{"formula": "α-cristobalite SiO2(101) slab with single (Q3) silanols at a coverage of 4.9 nm⁻²", "case": "O atom (in C10H24N3O3W; bonded to 2 O) of the adsorbed product of the step O-W(NtBu)2(NMe2)* + O3 → O-W(NtBu)2(NMeCH2-OOOH)* (earlier: W(NtBu)2(NMe2)2 binds at O-H and loses NMe2 as HNMe2), at a coverage of 0.61/nm²", "xc": "r2SCAN on r2SCAN+rVV10 geometries", "remark": "the product may have lower forms", "net Bader charge of the oxygen atom in the ground state [e]": -0.05}